First-principles data

Calculations on Sc$_2$Cu$_2$Ba$_4$O$_9$ (Fmmm, no. 69) with DFT (r2SCAN) yield a K$_0$ of 103 GPa.
With r²SCAN+U, we obtain for Mn$_2$CrTi$_3$P$_6$O$_{24}$ (R3, no. 146) a K$_0$ of 138 GPa.
Calculations on VNi3Ga2 (P4/mmm) with DFT (r2SCAN) yield a K$_0$ of 182 GPa.
With DFT (r2SCAN), we obtain for HfBaOS$_2$ (P4/mmm, no. 123) a K$_0$ of 100 GPa.
With DFT (r2SCAN), we obtain for InCa$_4$GeN$_2$ (Amm2, no. 38) a K$_0$ of 55 GPa.
With DFT (r2SCAN), we obtain for Hf6C5N (C2/m) a K$_0$ of 253 GPa.
Calculations on Al$_2$MgY (P4/mmm, no. 123) with DFT (r2SCAN) yield a K$_0$ of 67 GPa.
With DFT (r2SCAN), we obtain for Ti$_2$YBa$_3$O$_9$ (P$\bar{3}$m1, no. 164) a K$_0$ of 135 GPa.
With r²SCAN+rVV10, we obtain for GaNa$_3$As$_2$ (Ibam, no. 72) a K$_0$ of 20 GPa.
Calculations on Sn$_2$Al$_2$S$_5$ (Pna2$_1$, no. 33) with DFT (r2SCAN) yield a K$_0$ of 26 GPa.
With DFT (r2SCAN), we obtain for Tb$_3$ONSe$_2$ (C2/m, no. 12) a K$_0$ of 80 GPa.
Calculations on AuAgZr$_4$ (P4/mmm, no. 123) with DFT (r2SCAN) yield a K$_0$ of 117 GPa.